With AFQMC on cohesion (with the RPA's size correction), we obtain for LiCaMgSiN3 (C2/m) a cohesive energy by AFQMC of 4.66 eV per atom and a share of the cohesive energy that comes from correlation of 40 %.
Calculations on AlGeS (R-3m) with AFQMC on cohesion (with the RPA's size correction) yield a cohesive energy by AFQMC of 4.24 eV per atom and a share of the cohesive energy that comes from correlation of 37.4 %.
Calculations on Ag1 F3 Mg1 (R-3c) with AFQMC on cohesion (with the RPA's size correction) yield a cohesive energy by AFQMC of 4.192 eV per atom and a share of the cohesive energy that comes from correlation of 27 %.
With AFQMC on cohesion (with the RPA's size correction), we obtain for Ba2InSbO6 (Fm-3m) a cohesive energy by AFQMC of 5.02 eV per atom and a share of the cohesive energy that comes from correlation of 43.2 %.